r²SCAN+rVV10 run on bare (0001) face of beta-Si3N4, surface Si atom (bonded to 3 N, and to Br of the adsorbate; 0.2 Å below the adsorbate-free surface's top heavy atom) beside reacted HBr (split into Br (on Si) and H (on N)), adsorbate coverage of 0.67 per nm² (remark: the surface is metastable, as it has a lower form; other products may be lower) finished: shortest Si–N bond length = 1.71 Å, d_max(Si–N) = 1.79 Å, surface–adsorbate Si–Br bond length = 2.19 Å
r²SCAN+rVV10 run on pristine Ru(0001), Si atom (in C4H12N2Si; bonded to 2 N, and to 2 Ru of the surface) of reacted SiH2(NMe2)2 (split into C4H13N2Si (on Ru) and H (on Ru)), adsorbate coverage of 0.99 per nm² (remark: other products may be lower) finished: shortest Si–N bond length = 1.73 Å, d_max(Si–N) = 1.82 Å, shortest Si–Ru bond length to the surface = 2.33 Å, length of the longest bond from silicon to surface ruthenium = 2.37 Å, height z (z = 0 at the top heavy atom of the adsorbate-free surface) = 1.9 Å
r²SCAN+rVV10 run on amorphous SiO2 with 4.1 OH groups/nm², Si atom (in C5H15N2Si; bonded to 2 N and C, and to O of the surface) of the adsorbed product of the step O-H* + SiMe2(NMe2)2 → O-SiMe(NMe2)2* + CH4, adsorbate coverage of 0.69 per nm² (remark: one small patch, and a learned potential made the glass; the surface is metastable, as it has a lower form; the product may have lower forms) finished: shortest Si–N bond length = 1.70 Å, d_max(Si–N) = 1.76 Å, bond distance R(Si–C) = 1.85 Å, silicon–oxygen bond distance to the surface = 1.64 Å, height z (z = 0 at the top heavy atom of the adsorbate-free surface) = 0.7 Å
r²SCAN+rVV10 run on pristine W(110), Si atom (in C5H15N2Si; bonded to 2 N and C, and to 2 W of the surface) of reacted SiMe2(NMe2)2 (split into C5H15N2Si (on W) and CH3 (on W)), adsorbate coverage of 0.88 per nm² (remark: other products may be lower) finished: shortest Si–N bond length = 1.74 Å, d_max(Si–N) = 1.87 Å, bond distance R(Si–C) = 1.91 Å, shortest Si–W bond length to the surface = 2.55 Å, length of the longest bond from silicon to surface tungsten = 2.85 Å, height z (z = 0 at the top heavy atom of the adsorbate-free surface) = 2.3 Å
r²SCAN+rVV10 run on pristine Co(0001), Si atom (in C6H18N3Si; bonded to 3 N, and to 3 Co of the surface) of reacted SiH(NMe2)3 (split into C6H18N3Si (on Co) and H (on Co)), adsorbate coverage of 1.19 per nm² (remark: other products may be lower) finished: shortest Si–N bond length = 1.74 Å, d_max(Si–N) = 1.82 Å, shortest Si–Co bond length to the surface = 2.31 Å, length of the longest bond from silicon to surface cobalt = 2.57 Å, height z (z = 0 at the top heavy atom of the adsorbate-free surface) = 2.1 Å